Simulation summary

formula & symmetry & case & functional & result \\
\hline
TaAu$_2$ & No. 139 & - & DFT-r2SCAN & crystal density 18.41 g/cm^3; average nearest-neighbor distance 2.824 Å; a-axis length 3.413 Å; lattice parameter c 8.907 Å; avg. NN distance at the Ta site (10 neighbors) 2.864 Å \\
MgZnTe2 & P-4m2 & +1.2% uniaxial strain along [001] & TM & mean atomic volume 30 A^3/atom \\
Ti$_2$PdB$_2$ & No. 65 & - & DFT-HSE06 & calculated band gap E$_g$ 0.0 eV \\
LaCo2Al & R-3m & - & PET-OMat-S (machine-learned potential) & lowest optical phonon frequency at Γ (imaginary shown as negative) 82.57 1/cm \\